Computed values

At the optB86b-vdW on r2SCAN geometries level, rhenium diffusion via vacancies in orthorhombic iridium monosilicide (IrSi) (Pnma) (substitutional on the Ir site, paired with an Ir vacancy, b < a < c setting, chemical potentials limited by the elemental phases or spontaneous vacancy formation, competing compounds neglected) (remark: the same calculation in r2SCAN missed its lab check; diffusion in real samples may be far faster) shows an activation energy of diffusion with equilibrium vacancies, Ir-rich of 4.31 eV and an activation energy of diffusion with equilibrium vacancies, Si-rich of 3.01 eV.

According to RPBE on r2SCAN geometries, Ga migration by the vacancy mechanism in RuAl (Pm-3m) (on Al's site, paired with a vacancy of Al, rich limits set by the pure elements or spontaneous vacancies, ignoring other compounds) (remark: the same calculation in r2SCAN missed its lab check; a structure wasn't relaxed in its final electronic state; an upper bound; the vacancy wasn't relaxed in its final electronic state; diffusion in real samples may be far faster) has an activation energy of diffusion with equilibrium vacancies, Ru-rich of 5.08 eV and an activation energy of diffusion with equilibrium vacancies, Al-rich of 6.35 eV.

According to r2SCAN, lanthanum diffusion via vacancies in cubic niobium metal (Nb) (Im-3m) (on the Nb sublattice, in a pair with one Nb vacancy) (remark: this method missed its lab check on differences between solutes) has an activation energy for diffusion including vacancy formation, thermal equilibrium vacancies of 2.90 eV and an extrinsic diffusion activation energy (fixed vacancy concentration) of 0.12 eV.

At the r2SCAN level, osmium diffusion via vacancies in cubic rhodium metal (Rh) (Fm-3m) (on the Rh sublattice, in a pair with one Rh vacancy) (remark: this method missed its lab check on differences between solutes) shows an activation energy for diffusion including vacancy formation, thermal equilibrium vacancies of 4.41 eV and an extrinsic diffusion activation energy (fixed vacancy concentration) of 2.56 eV.

At the PBEsol on r2SCAN geometries level, Ge migration by the vacancy mechanism in ZrC (Fm-3m) (on Zr's site, paired with a vacancy of Zr, rich limits set by the pure elements or spontaneous vacancies, ignoring other compounds) (remark: the same calculation in r2SCAN missed its lab check; a lower path may be missing; diffusion in real samples may be far faster) shows an activation energy of diffusion with equilibrium vacancies, Zr-rich of 9.30 eV and an activation energy of diffusion with equilibrium vacancies, C-rich of 8.33 eV.

According to r2SCAN, calcium diffusion via vacancies in cubic OsAl (Pm-3m) (Al-substitutional, in a pair with V_Al, rich limits at Δμ_i = 0 or zero vacancy formation energy, whichever is reached first, without other compounds) (remark: this method missed its lab check; an upper bound; diffusion in real samples may be far faster) has an activation energy of diffusion with equilibrium vacancies, Os-rich of 5.99 eV and an activation energy of diffusion with equilibrium vacancies, Al-rich of 6.87 eV.

According to PBEsol on r2SCAN geometries, zirconium diffusion via vacancies in tetragonal Ti2CN (I4_1/amd) (atomically ordered alloy, impurity substituting for titanium and paired with a vacant titanium site) (remark: the same calculation in r2SCAN missed its lab check; diffusion in real samples may be far faster) has an E_a for diffusion, equilibrium c_v, vs. bulk Ti of 10.68 eV.

According to r2SCAN, manganese diffusion via vacancies in cubic rhodium aluminide (RhAl) (Pm-3m) (Al-substitutional, in a pair with V_Al, rich limits at Δμ_i = 0 or zero vacancy formation energy, whichever is reached first, without other compounds) (remark: this method missed its lab check; diffusion in real samples may be far faster) has an activation energy of diffusion with equilibrium vacancies, Rh-rich of 2.68 eV and an activation energy of diffusion with equilibrium vacancies, Al-rich of 4.46 eV.

At the RPBE on r2SCAN geometries level, zirconium diffusion via vacancies in cubic platinum dialuminide (PtAl2) (Fm-3m) (Al-substitutional, in a pair with V_Al, rich limits at Δμ_i = 0 or zero vacancy formation energy, whichever is reached first, without other compounds) (remark: the same calculation in r2SCAN missed its lab check; diffusion in real samples may be far faster) shows an activation energy of diffusion with equilibrium vacancies, Pt-rich of 1.55 eV and an activation energy of diffusion with equilibrium vacancies, Al-rich of 2.87 eV.

According to r2SCAN, manganese diffusion via vacancies in cubic trinickel silicide (Ni3Si) (Pm-3m) (Ni-substitutional, in a pair with V_Ni, rich limits at Δμ_i = 0 or zero vacancy formation energy, whichever is reached first, without other compounds) (remark: this method missed its lab check; an upper bound; diffusion in real samples may be far faster) has an activation energy of diffusion with equilibrium vacancies, Ni-rich of 2.66 eV and an activation energy of diffusion with equilibrium vacancies, Si-rich of 2.08 eV.

At the RPBE on r2SCAN geometries level, rhodium diffusion via vacancies in cubic tungsten (W) (Im-3m) (on the W sublattice, in a pair with one W vacancy) (remark: the same calculation in r2SCAN missed its lab check on differences between solutes) shows an activation energy for diffusion including vacancy formation, thermal equilibrium vacancies of 4.29 eV and an extrinsic diffusion activation energy (fixed vacancy concentration) of 1.05 eV.

At the r2SCAN level, beryllium diffusion via vacancies in orthorhombic nickel monosilicide (NiSi) (Pnma) (substitutional on the Si site, paired with a Si vacancy, b < a < c setting, chemical potentials limited by the elemental phases or spontaneous vacancy formation, competing compounds neglected) (remark: this method missed its lab check; diffusion in real samples may be far faster) shows an activation energy of diffusion with equilibrium vacancies, Ni-rich of 1.75 eV and an activation energy of diffusion with equilibrium vacancies, Si-rich of 2.69 eV.

At the optB86b-vdW on r2SCAN geometries level, gold diffusion via vacancies in hexagonal zirconium (Zr) (P6_3/mmc) (on the Zr sublattice, in a pair with one Zr vacancy) (remark: the same calculation in r2SCAN missed its lab check on differences between solutes) shows an activation energy for diffusion including vacancy formation, thermal equilibrium vacancies of 2.93 eV and an extrinsic diffusion activation energy (fixed vacancy concentration) of 0.76 eV.

At the RPBE on r2SCAN geometries level, antimony diffusion via vacancies in hexagonal tungsten carbide (WC) (P-6m2) (W-substitutional, in a pair with V_W, rich limits at Δμ_i = 0 or zero vacancy formation energy, whichever is reached first, without other compounds) (remark: the same calculation in r2SCAN missed its lab check; diffusion in real samples may be far faster) shows an activation energy of diffusion with equilibrium vacancies, W-rich of 9.37 eV and an activation energy of diffusion with equilibrium vacancies, C-rich of 8.97 eV.

At the PBEsol on r2SCAN geometries level, Li migration by the vacancy mechanism in ScAl (Pm-3m) (on Sc's site, paired with a vacancy of Sc, rich limits set by the pure elements or spontaneous vacancies, ignoring other compounds) (remark: the same calculation in r2SCAN missed its lab check; the whole cell distorts, so it may depend on the cell's size; an upper bound; diffusion in real samples may be far faster) shows an activation energy of diffusion with equilibrium vacancies, Sc-rich of 3.03 eV and an activation energy of diffusion with equilibrium vacancies, Al-rich of 2.10 eV.

According to optB86b-vdW on r2SCAN geometries, osmium diffusion via vacancies in tetragonal Nb4N3 (I4/mmm) (Nb-substitutional, in a pair with V_Nb, rich limits at Δμ_i = 0 or zero vacancy formation energy, whichever is reached first, without other compounds) (remark: the same calculation in r2SCAN missed its lab check; diffusion in real samples may be far faster) has an activation energy of diffusion with equilibrium vacancies, Nb-rich of 5.02 eV and an activation energy of diffusion with equilibrium vacancies, N-rich of 3.01 eV.

According to RPBE on r2SCAN geometries, Co migration by the vacancy mechanism in TiSi2 (Cmcm) (on Si's site, paired with a vacancy of Si, axes a < c < b, rich limits set by the pure elements or spontaneous vacancies, ignoring other compounds) (remark: the same calculation in r2SCAN missed its lab check; diffusion in real samples may be far faster) has an activation energy of diffusion with equilibrium vacancies, Ti-rich of 1.31 eV and an activation energy of diffusion with equilibrium vacancies, Si-rich of 2.00 eV.

At the PBEsol on r2SCAN geometries level, tin diffusion via vacancies in hexagonal Ta2AlC (P6_3/mmc) (on the Al sublattice, in a pair with one Al vacancy) (remark: the same calculation in r2SCAN missed its lab check; diffusion in real samples may be far faster) shows an E_a for diffusion, equilibrium c_v, vs. bulk Al of 3.41 eV.

At the r2SCAN level, Cu migration by the vacancy mechanism in NbSi2 (P6222) (on Si's site, paired with a vacancy of Si, rich limits set by the pure elements or spontaneous vacancies, ignoring other compounds) (remark: this method missed its lab check; diffusion in real samples may be far faster) shows an activation energy of diffusion with equilibrium vacancies, Nb-rich of 2.48 eV and an activation energy of diffusion with equilibrium vacancies, Si-rich of 3.28 eV.

At the r2SCAN level, cadmium diffusion via vacancies in trigonal ditantalum nitride (Ta2N) (P-31m) (Ta-substitutional, in a pair with V_Ta, rich limits at Δμ_i = 0 or zero vacancy formation energy, whichever is reached first, without other compounds) (remark: this method missed its lab check; diffusion in real samples may be far faster) shows an activation energy of diffusion with equilibrium vacancies, Ta-rich of 6.06 eV and an activation energy of diffusion with equilibrium vacancies, N-rich of 4.52 eV.

According to r2SCAN, antimony diffusion via vacancies in tetragonal tungsten disilicide (WSi2) (I4/mmm) (Si-substitutional, in a pair with V_Si, rich limits at Δμ_i = 0 or zero vacancy formation energy, whichever is reached first, without other compounds) (remark: this method missed its lab check; may not be converged with the cell's size; diffusion in real samples may be far faster) has an activation energy of diffusion with equilibrium vacancies, W-rich of 1.53 eV and an activation energy of diffusion with equilibrium vacancies, Si-rich of 1.99 eV.

At the r2SCAN level, beryllium diffusion via vacancies in hexagonal hafnium (Hf) (P6_3/mmc) (on the Hf sublattice, in a pair with one Hf vacancy) (remark: this method missed its lab check on differences between solutes) shows an activation energy for diffusion including vacancy formation, thermal equilibrium vacancies of 3.42 eV and an extrinsic diffusion activation energy (fixed vacancy concentration) of 0.90 eV.

According to optB86b-vdW on r2SCAN geometries, cadmium diffusion via vacancies in tetragonal copper dialuminide (CuAl2) (I4/mcm) (Al-substitutional, in a pair with V_Al, rich limits at Δμ_i = 0 or zero vacancy formation energy, whichever is reached first, without other compounds) (remark: the same calculation in r2SCAN missed its lab check; an upper bound; diffusion in real samples may be far faster) has an activation energy of diffusion with equilibrium vacancies, Cu-rich of 1.57 eV and an activation energy of diffusion with equilibrium vacancies, Al-rich of 1.81 eV.

According to RPBE on r2SCAN geometries, tantalum diffusion via vacancies in cubic RuTi (Pm-3m) (Ti-substitutional, in a pair with V_Ti, rich limits at Δμ_i = 0 or zero vacancy formation energy, whichever is reached first, without other compounds) (remark: the same calculation in r2SCAN missed its lab check; diffusion in real samples may be far faster) has an activation energy of diffusion with equilibrium vacancies, Ru-rich of 4.93 eV and an activation energy of diffusion with equilibrium vacancies, Ti-rich of 6.41 eV.

According to PBEsol on r2SCAN geometries, magnesium diffusion via vacancies in hexagonal hafnium diboride (HfB2) (P6/mmm) (Hf-substitutional, in a pair with V_Hf, rich limits at Δμ_i = 0 or zero vacancy formation energy, whichever is reached first, without other compounds) (remark: the same calculation in r2SCAN missed its lab check; may not be converged with the cell's size; diffusion in real samples may be far faster) has an activation energy of diffusion with equilibrium vacancies, Hf-rich of 11.34 eV and an activation energy of diffusion with equilibrium vacancies, B-rich of 8.11 eV.

According to RPBE on r2SCAN geometries, In migration by the vacancy mechanism in AuAl2 (Fm-3m) (on Al's site, paired with a vacancy of Al, rich limits set by the pure elements or spontaneous vacancies, ignoring other compounds) (remark: the same calculation in r2SCAN missed its lab check; diffusion in real samples may be far faster) has an activation energy of diffusion with equilibrium vacancies, Au-rich of 1.54 eV and an activation energy of diffusion with equilibrium vacancies, Al-rich of 2.17 eV.

At the r2SCAN level, tantalum diffusion via vacancies in cubic ruthenium monosilicide (RuSi) (Pm-3m) (Ru-substitutional, in a pair with V_Ru, rich limits at Δμ_i = 0 or zero vacancy formation energy, whichever is reached first, without other compounds) (remark: this method missed its lab check; an upper bound; diffusion in real samples may be far faster) shows an activation energy of diffusion with equilibrium vacancies, Ru-rich of 4.38 eV and an activation energy of diffusion with equilibrium vacancies, Si-rich of 4.11 eV.

According to optB86b-vdW on r2SCAN geometries, antimony diffusion via vacancies in hexagonal tantalum mononitride (TaN) (P-6m2) (N-substitutional, in a pair with V_N, rich limits at Δμ_i = 0 or zero vacancy formation energy, whichever is reached first, without other compounds) (remark: the same calculation in r2SCAN missed its lab check; a structure wasn't relaxed in its final electronic state; diffusion in real samples may be far faster) has an activation energy of diffusion with equilibrium vacancies, Ta-rich of 6.33 eV and an activation energy of diffusion with equilibrium vacancies, N-rich of 9.00 eV.

According to r2SCAN, Li migration by the vacancy mechanism in Mo3Si (Pm-3n) (on Mo's site, paired with a vacancy of Mo, rich limits set by the pure elements or spontaneous vacancies, ignoring other compounds) (remark: this method missed its lab check; diffusion in real samples may be far faster) has an activation energy of diffusion with equilibrium vacancies, Mo-rich of 4.50 eV and an activation energy of diffusion with equilibrium vacancies, Si-rich of 4.06 eV.

According to RPBE on r2SCAN geometries, Ge migration by the vacancy mechanism in TiTaN2 (I41/amd) (an ordered alloy, on N's site, paired with a vacancy of N) (remark: the same calculation in r2SCAN missed its lab check; diffusion in real samples may be far faster) has an equilibrium-vacancy diffusion activation energy with the chemical potential set by N2 of 3.58 eV.

According to r2SCAN, cobalt diffusion via vacancies in orthorhombic rhodium silicide (RhSi) (Pnma) (substitutional on the Si site, paired with a Si vacancy, b < a < c setting, chemical potentials limited by the elemental phases or spontaneous vacancy formation, competing compounds neglected) (remark: this method missed its lab check; diffusion in real samples may be far faster) has an activation energy of diffusion with equilibrium vacancies, Rh-rich of 1.82 eV and an activation energy of diffusion with equilibrium vacancies, Si-rich of 3.52 eV.

At the RPBE on r2SCAN geometries level, indium diffusion via vacancies in hexagonal titanium diboride (TiB2) (P6/mmm) (Ti-substitutional, in a pair with V_Ti, rich limits at Δμ_i = 0 or zero vacancy formation energy, whichever is reached first, without other compounds) (remark: the same calculation in r2SCAN missed its lab check; may not be converged with the cell's size; diffusion in real samples may be far faster) shows an activation energy of diffusion with equilibrium vacancies, Ti-rich of 10.11 eV and an activation energy of diffusion with equilibrium vacancies, B-rich of 7.00 eV.